With PET-OMAD-S (machine-learned potential), we obtain for ordered NbW0.2Mo0.8 [P4/mmm] (remark: without LO-TO splitting) a highest optical phonon frequency at Γ of 246 1/cm.
With MACE-MPA-0 (machine-learned potential), we obtain for Sr2Zn6Ga3 [P-62m] (remark: without LO-TO splitting) a highest optical phonon frequency at Γ of 174 1/cm.
Calculations on Zr4CuAs [P4/mcc] with MACE-MPA-0 (machine-learned potential) (remark: without LO-TO splitting) yield a highest optical phonon frequency at Γ of 201 1/cm.
Calculations on Ni3Ge4 [C2/m] with PET-OMat-S (machine-learned potential) (remark: without LO-TO splitting) yield a highest optical phonon frequency at Γ of 292 1/cm.
Calculations on Ta2TiSiC4 [P3m1] with PET-OMAD-S (machine-learned potential) (remark: without LO-TO splitting) yield a highest optical phonon frequency at Γ of 739 1/cm.
With DFT-PBEsol, we obtain for La3Ni2Si3 [Cmcm] (remark: without LO-TO splitting) a highest optical phonon frequency at Γ of 403 1/cm.
Calculations on Sr3Ga4 [Immm] with DFT-PBEsol (remark: without LO-TO splitting) yield a highest optical phonon frequency at Γ of 205 1/cm.
Calculations on Zr2AgIn [P4/mmm] with DFT-PBEsol (remark: without LO-TO splitting) yield a highest optical phonon frequency at Γ of 186 1/cm.
Calculations on BaCu2GaS4 [I-42m] with PET-OMAD-S (machine-learned potential) (remark: without LO-TO splitting) yield a highest optical phonon frequency at Γ of 363 1/cm.
Calculations on Sc3GaO [Cmcm] with DFT-PBEsol (remark: without LO-TO splitting) yield a highest optical phonon frequency at Γ of 412 1/cm.
With DFT-PBEsol, we obtain for VRh8 [I4/mmm] (remark: without LO-TO splitting) a highest optical phonon frequency at Γ of 251 1/cm.
Calculations on Ir7Rh3 [C2/m] with DFT-PBEsol (remark: without LO-TO splitting) yield a highest optical phonon frequency at Γ of 220 1/cm.
With EAM (force field), we obtain for TiTaW4 [Cmmm] (remark: without LO-TO splitting) a highest optical phonon frequency at Γ of 273 1/cm.
Calculations on Ba3Al2Ge4 [C2/m] with DFT-PBEsol (remark: without LO-TO splitting) yield a highest optical phonon frequency at Γ of 300 1/cm.
Calculations on HfIn2 [I4_1/amd] with DFT-PBEsol (remark: without LO-TO splitting) yield a highest optical phonon frequency at Γ of 171 1/cm.
Calculations on IrSnSe4 [C2/m] with rVV10 (remark: without LO-TO splitting) yield a highest optical phonon frequency at Γ of 199 1/cm.
With MACE-MPA-0 (machine-learned potential), we obtain for Cu7Zn2 [P-62m] (remark: without LO-TO splitting) a highest optical phonon frequency at Γ of 227 1/cm.
With DFT-PBEsol, we obtain for Nb2MoNi [P4/mmm] (remark: without LO-TO splitting) a highest optical phonon frequency at Γ of 251 1/cm.
With DFT-PBEsol, we obtain for Hf2PdNi3Al2 [P3m1] (remark: without LO-TO splitting) a highest optical phonon frequency at Γ of 355 1/cm.
Calculations on Ir2AuSi2 [I4/mmm] with DFT-PBEsol (remark: without LO-TO splitting) yield a highest optical phonon frequency at Γ of 457 1/cm.
Calculations on Hf6Sb2As [P-62m] with DFT-PBEsol (remark: without LO-TO splitting) yield a highest optical phonon frequency at Γ of 277 1/cm.
Calculations on HfTaS3Se [Pm] with rVV10 (remark: without LO-TO splitting) yield a highest optical phonon frequency at Γ of 333 1/cm.
With MEAM (force field), we obtain for Cr3Fe [R-3m] (remark: without LO-TO splitting) a highest optical phonon frequency at Γ of 240 1/cm.
With DFT-r2SCAN, we obtain for Pt2PdNi6 [P42/mnm] (remark: without LO-TO splitting) a highest optical phonon frequency at Γ of 261 1/cm.